| compound | symmetry | case | functional | remark | result |
|---|---|---|---|---|---|
| pristine freestanding hexagonal SiO2 bilayer with one O2 molecule on it | - | in its well within the opening | r²SCAN+rVV10 | - | distance of its centre of mass from the sheet's mid-plane 0.00 Å; acute angle between the molecule's axis and the sheet's normal 1 degrees; Bader charge of the molecule -0.04 e; shortest distance from the molecule's O to the sheet's O 3.02 Å; shortest distance from the molecule's O to the sheet's Si 3.19 Å; O-O bond length in the molecule 1.225 Å |
| Os2Al3 | I4/mmm | randomly placed Al atoms on Os sites, 6.0 per 100 lattice sites, or 15% of the Os sites | LDA on PBEsol geometries | - | density of states at the Fermi level 0.30 states/(eV atom) |
| amorphous In-Ga-Zn oxide (In:Ga:Zn = 1:3:2) | - | Ga atom (bonded to 4 O; 3.27 Å from the defect) at an O vacancy (charge +2; the missing O was bonded to 1 In, 1 Ga and 1 Zn; nearest metals Zn at 2.4 Å, In at 2.9 Å, Ga at 3.2 Å, Ga at 3.3 Å and Ga at 3.4 Å) | DFT (r2SCAN) | not checked against measurements; a learned potential made the glass; without the cell's charged background, about 0.2 eV higher per unit of positive charge; with the core hole its sign may differ | initial-state Ga 1s binding-energy shift (relative to its element's mean in the defect-free film) 0.25 eV; initial-state Ga 1s binding-energy shift (relative to the same atom without the defect) 0.03 eV |
| freestanding HfO2 membrane with (110) faces and 4 cation layers, derived from the monoclinic P21/c polymorph | - | bare surfaces | r²SCAN+rVV10 | not checked against measurements | surface stress along the cell's 5.25 Å edge (positive if tensile) -2.45 N/m; surface stress perpendicular to the cell's 5.25 Å edge (positive if tensile) 2.22 N/m; magnitude of the shear surface stress along the cell's 5.25 Å edge 0.08 N/m |
| bare Si(100), with buckled dimers (p(2×2)) | - | C atom (in C2H6N; bonded to 3 H and N; one of 2 alike) of the adsorbed product of the step SiMe3(NMe2) → SiMe3* + NMe2*, coverage 0.85 per nm² | HSE06 ΔSCF on r²SCAN+rVV10 geometries | not checked against measurements; the product may have lower forms | core-level C 1s binding-energy shift (relative to C bonded to 3 H and N in gaseous SiMe3(NMe2)) -0.95 eV |
| α-aluminium oxide | R-3c, rhombohedral | interstitial N, charge -1, atom: Al with 5 O at 1.86 to 2.04 Å and 1 N at 1.89 Å, 1.9 Å from the defect | PBEsol ΔSCF on r²SCAN geometries | such values missed their lab check, which had only other elements | core-level Al 2p binding-energy shift (relative to the perfect crystal) -0.90 eV |
| single H trapped at an O vacancy in amorphous Ga–Zn–O with an Ga:Zn cation ratio of 1:5 | - | defect charge 0, H bridging two Zn at 1.59 and 1.88 Å, H to nearest O 2.56 Å | DFT (r2SCAN) | a learned potential made the glass | Bader charge of H -0.42 e |
| gaseous SiMe3(NHSiMe3)⁺ | - | doublet, cation of: hexamethyldisilazane (HMDS) | ωB97X-D3(BJ) | - | zero-point energy 6.508 eV |
| amorphous form of InGaZnO4 | - | Zn atom (bonded to 3 O; 3.86 Å from the defect) at an O vacancy holding one H (charge -1; as H on metal; the missing O was bonded to 3 In and 1 Zn; nearest metals Zn at 1.6 Å, In at 1.9 Å, In at 2.4 Å, In at 2.4 Å and Ga at 3.5 Å) | LAK on r²SCAN geometries | such values missed their lab check; a learned potential made the glass; metals trap two of the electrons, and in HSE06 such forms are almost never as stable as charge +1 | quadrupole coupling C_Q of ⁶⁷Zn 50.3 MHz |
| initially clean InP(110) after adsorption of 4.1 H atoms per nm² | - | removal of one surface atom as PH3(g), in-plane supercell area: 1.47 nm2 | HSE06//r²SCAN+rVV10 | not checked against measurements; an upper bound | removal energy (at the easiest site found, with any ligands taken from the surface) 1.26 eV |
| gaseous (benzene)(1,3-cyclohexadiene)ruthenium (Ru(C6H6)(chd)) | - | C atom (bonded to 2 H and 2 C; one of 2 alike), isolated molecule | RPBE ΔSCF on r²SCAN+rVV10 geometries | its lab check passed, but lacked some of these elements | core-level C 1s binding energy (from the vacuum level, calibrated to one measured line) 289.72 eV; core-level C 1s binding-energy shift (relative to C bonded to 4 H in gaseous CH4) -1.12 eV |
| copper (Cu) | Fm-3m, cubic | cleavage through a sheet of S on Cu sites in the (111) plane, S areal density 4.52 nm⁻², i.e. 1 per 4 in-plane primitive cells, uncharged cell, interlayer spacing 2.06 Å at the cut | PBEsol on rescaled r²SCAN geometries | not checked against measurements | change in the rigid work of separation per S atom (from the pure crystal's) -1.26 eV; peak traction (in rigid separation, estimated at r2SCAN's peak opening) 17.5 GPa; relative change in the peak traction (from the pure crystal's, estimated at r2SCAN's peak opening) -26.2 % |
| calcium- and vanadium-codoped wurtzite AlN, with 8.33% and 4.17% of cation sites occupied, respectively | - | fully relaxed, single Al42Ca4V2N48 SQS | DFT (r2SCAN) | not checked against measurements | lattice constant a 3.169 Å; lattice constant c 5.029 Å |
| Al substituting for Ti at the coincidence interface of C54 TiSi2(001) with Si-terminated 3C-SiC(111) | - | substituting on the most compressed Ti site, one solute atom per 0.59 nm², matched at 3:7 surface cells, rotated by 10.7°, SiC strained by 1.6% and 1%, with a the shortest axis and c the longest | DFT (r2SCAN) | not checked against measurements; an idealized interface, with no sites tried inside the SiC | segregation energy from a substitutional site in bulk TiSi2 (negative if bound) -0.62 eV |
| the first transition state in the aqueous oxidation of the Ge-Si bond of Ge(SiH3)3-SiH3 (a cluster model of SiGe) by HO2⁻ | - | 3 further explicit waters, etchant at 1 mol/L, multistep oxidation; at this point: Si-O forms | ωB97M-V/SMD//B3LYP-D4 | the vibrations don't confirm a saddle | Ge-Si Wiberg bond order (bond to the leaving group) 0.97; intrinsic atomic orbital charge on the central Ge -0.29 e; intrinsic atomic orbital charge on the leaving Si 0.50 e |
| complex formation in water (C4H4O4²⁻ + [Al(H2O)6]³⁺ ⇌ [Al(C4H4O4)(H2O)5]⁺ + H2O) | - | ligand, in any protonation state: succinate | r²SCAN-D4/SMD//B3LYP-D4 with no outer waters | the same calculation in ωB97M-V/SMD missed its lab check; the method's mean absolute error on like measurements is 8.8 log units | log10 of the binding constant at 25 °C 22.9 |
| an O vacancy near the interface of amorphous Al2O3 on β-Ga2O3(-201) | - | 1.1 Å into the amorphous Al2O3 from interface 1 | TASK | one site in one model; a metastable level in HSE06; the same calculation in HSE06 missed its lab check | transition level above valence band of β-Ga2O3 (+1/0) 2.77 eV |
| the aqueous oxidation of the Ge-H bond of GeH2(GeH3)-H (a cluster model of germanium) by HO2⁻ | - | 3 further explicit waters, etchant at 1 mol/L, one-step oxidation | ωB97M-V/SMD//B3LYP-D4 | this method missed its lab check | electronic energy of the reactant complex relative to the separated reactants -22.1 kJ/mol; electronic energy of the product complex relative to the separated reactants -387.2 kJ/mol |
| amorphous indium zinc oxide with an atomic In:Zn ratio of 1:1 | - | O atom (bonded to 3 In and 1 Zn; to 2 In and 2 Zn without the defect; 2.53 Å from the defect) at interstitial H (charge -1; as H on metal; nearest metals Zn at 1.6 Å, In at 1.9 Å, Zn at 2.4 Å, Zn at 2.7 Å and In at 2.8 Å) | LAK on r²SCAN geometries | such values missed their lab check; a learned potential made the glass; usually not the lowest form at this charge | quadrupole coupling C_Q of ¹⁷O -2.86 MHz |
| gas-phase reaction Nb(OiPr)5 + NH3 → Nb(NH2)(OiPr)4 + iPrOH | - | - | ωB97M(2)//PBE0-D3(BJ) | not checked against measurements; the saddle lies below the separated products; the barrier from the reactants' complex may be much higher | activation enthalpy at 298 K (one step, from separated reactants) 14.7 kJ/mol |
| wurtzite GaN | P63mc | Na on Ga's site, charge 0, spin 1, about Cs symmetry, nucleus: Na with 4 N at 2.18 to 2.25 Å, part of the defect, 2.25 Å from the atom with the most spin | hybrid DFT (HSE06) | the isotropic part lacks core polarization | isotropic ²³Na hyperfine coupling a -8.26 MHz; axial ²³Na hyperfine coupling b (A∥ = a + 2b) -5.46 MHz |
| c-indium sesquioxide | - | complex formed by Ti substituting for In and an O self-interstitial, energetically preferred configuration in each charge state | hybrid DFT (HSE06) | not checked against measurements | lowest principal value of the elastic dipole (positive if it expands the crystal) (charge -1, Fermi level at the valence band top) -1.6 eV; middle principal value of the elastic dipole (positive if it expands the crystal) (charge -1, Fermi level at the valence band top) 3.9 eV; highest principal value of the elastic dipole (positive if it expands the crystal) (charge -1, Fermi level at the valence band top) 8.5 eV |
| pair of neutral S and Cl atoms in vacuum | - | lowest electronic state identified | scalar-relativistic r²SCAN | - | energy of the next electron configuration found above the lowest (0.15 Å apart) 0.08 eV; energy of the next electron configuration found above the lowest (0.2 Å apart) 0.53 eV; energy of the next electron configuration found above the lowest (0.25 Å apart) 0.49 eV; energy of the next electron configuration found above the lowest (0.3 Å apart) 0.49 eV; energy of the next electron configuration found above the lowest (0.7 Å apart) 0.16 eV; energy of the next electron configuration found above the lowest (0.8 Å apart) 0.84 eV |
| A-lanthanum(III) oxide | - | Al substituting for La, spin magnetic moments of 1 and 0 μB in charge states +1 and 0, respectively | DD-r²SCAN | such values missed their lab check | emission width at 0 K (electron capture at charge +1) 0.48 eV |
| gaseous LuCl3 | - | name: lutetium trichloride | binary-encounter-Bethe (BEB) theory on Hartree-Fock orbitals with an ωB97M-V threshold | not checked against measurements; Hartree-Fock's electronic state may differ from DFT's | total electron-impact ionization cross section at 100 eV 12.3 Å²; total electron-impact ionization cross section at 200 eV 9.87 Å²; total electron-impact ionization cross section at 500 eV 6.04 Å²; total electron-impact ionization cross section at 1000 eV 3.82 Å² |
| cubic strontium titanium oxide | - | Zn substituting for Ti | DFT (r2SCAN) | - | unpaired electrons (charge 0) 0.0; unpaired electrons (charge -1) 1; unpaired electrons (charge -2) 0.0 |
| gaseous TeF⁺ | - | triplet, cation of: tellurium monofluoride | ωB97X-D3(BJ) | - | zero-point energy 0.046 eV; harmonic wavenumber 750 cm-1 |
| bare Co(0001) | - | ordered monolayer of the amine C6H7N (R-NH2 → RNH2*, R = phenyl), 3.17 molecules per nm², 1 per cell | rev-vdW-DF2 | this kind of calculation missed its lab check; such tilts were far too large | tilt of the tails from the surface normal 50 degrees |
| gaseous NiHBr | - | name: bromohydridonickel | ωB97M-V//ωB97X-D3(BJ) | the singlet is spin-contaminated, so the true gap may differ much | electronic energy of the singlet relative to the triplet 0.50 eV |
| Br in place of one Rh atom 4.3 Å below the Rh(111) surface | - | - | r²SCAN+rVV10 on rescaled rev-vdW-DF2 geometries | the same calculation in rev-vdW-DF2 missed its lab check on pure metals; the slab may have a lower magnetic state | substitution energy (Br taken from gaseous HBr minus ½ H2, Rh returned to solid Rh) 3.44 eV |
| loss of one I atom from adsorbed AlClI2 to the surface, forming AlClI* and I*, on Al-terminated CuAl2(001) (θ phase) | - | - | r²SCAN+rVV10//rev-vdW-DF2 | this method puts whole depositions too far uphill | reaction energy (each species adsorbed separately) -0.14 eV |
| the gas-phase protolysis CuCl + N2H4 → Cu(NH2NH) + HCl | - | - | ωB97M-V//ωB97X-D3(BJ) | this method missed its lab check on transition metals' reaction enthalpies | reaction enthalpy at 298 K 148.1 kJ/mol; Gibbs energy of reaction at 100 °C and 1 bar 146.8 kJ/mol; Gibbs energy of reaction at 200 °C and 1 bar 146.1 kJ/mol; Gibbs energy of reaction at 300 °C and 1 bar 145.3 kJ/mol; Gibbs energy of reaction at 400 °C and 1 bar 144.3 kJ/mol |